[optB88-vdW//rev-vdW-DF2] CH3CH2OH* dissociating to CH2CH2OH* + H* on Ru(0001) at 1.9 chd/nm², 1.59 nm² cell, chd: 1,3-cyclohexadiene (remark: the same calculation in rev-vdW-DF2 missed its lab check on clean surfaces' barriers; any barrier to entering the layer is left out): transition-state energy referenced to the vapor-phase reactant = 0.06 eV